Simulation summary

| Formula | Symmetry | Case | expt. | Method | Remark | ΔH_f [eV per atom] |
|---|---|---|---|---|---|---|
| CdMg6Se8Zn | C2/m | - | - | MACE-MPA-0 (machine-learned potential) | - | -1.03 |
| LiO6RbTa2 | R32 | - | - | PBE | doubtful: it includes the strain energy of another functional's geometry | -2.63 |
| AlB5P6 | Cm | - | - | r²SCAN | doubtful: it includes the strain energy of another functional's geometry | -0.35 |
| ReSTe | P-3m1 | - | - | r²SCAN | doubtful: it includes the strain energy of another functional's geometry | -0.01 |
| CdHf4O10Zn | Amm2 | - | - | PBEsol | - | -3.01 |
| ZnHg3Se4 | P-43m | - | - | PBE | - | -0.32 |
| EuSiN2 | P3m1 | - | - | SevenNet-l3i5 (machine-learned potential) | - | -0.68 |
| F4NaSb | R-3m | - | - | PET-MAD-S 1.6 (machine-learned potential) | - | -2.57 |
| Hf3TiAl2C2 | P-3m1 | P-3m1 order with 17% unlike pairs | - | PBEsol | - | -0.73 |
| InOPr3 | Pm-3m | - | - | PBEsol | - | -1.44 |
| Cl3In2K | Immm | - | - | PBEsol | - | -1.17 |
| Ca3NiO6Tb | R-3c | - | - | PBE+U | - | -2.88 |
| Cd3MgS2Se2 | Cmm2 | - | - | MACE-MPA-0+D3(BJ) (machine-learned potential) | - | -0.81 |
| C4PtSnTa4 | P3m1 | - | - | r²SCAN | - | 0.00 |
| HfO8TiZr2 | P2 | P2 configuration, 25% heteroatomic pairs | - | PBEsol | - | -3.44 |
| beta-quartz O2Si | - | - | O2Si (phase not stated): formation enthalpy -910.7 kJ/mol (298 K) | MS2 | doubtful: it includes the strain energy of another functional's geometry | -2.68 |
| Ga2IrPtSc4 | R-3m | - | - | AM05 | doubtful: it includes the strain energy of another functional's geometry | -0.84 |
| GdGa3B4O12 | R32 | - | - | PBE+U | - | -2.77 |
| AlAs2B3N2 | Pmm2 | - | - | PBEsol | doubtful: it includes the strain energy of another functional's geometry | -0.10 |
| H4PbSr | P-6m2 | - | - | LDA | - | -0.17 |
| CsBrF6 | R-3 | - | - | PBEsol | - | -1.63 |
| TiPt3SSe7 | Pm | - | - | r²SCAN+rVV10 | doubtful: it includes the strain energy of another functional's geometry | -0.64 |
| Sr3HfZr2O9 | P4/mmm | - | - | PBEsol | - | -3.40 |
| Ge2SSe3 | P3m1 | - | - | PBE+D3(BJ) | - | -0.19 |
| AlBFe3 | Pm-3m | - | - | PBE | - | -0.15 |
| Ga6P3As2Sb | P3m1 | - | - | PET-OMAD-S (machine-learned potential) | - | -0.29 |
| C15 Co2Ta | Fd-3m | - | - | PBEsol | doubtful: it includes the strain energy of another functional's geometry | -0.24 |
| Pb3GeO4 | Cm | - | - | vdW-DF2 | doubtful: it includes the strain energy of another functional's geometry | -1.19 |
| Cd2InN | Cmcm | - | - | PBE | - | 0.44 |
| HfO9Sn3Zr2 | Cmmm | - | - | PBE | - | -2.38 |
| TaNbN2 | P-6m2 | - | - | PBEsol | - | -1.37 |
| Mg4S2SeTe | Imma | Imma order with 62% unlike pairs | - | PBEsol | - | -1.20 |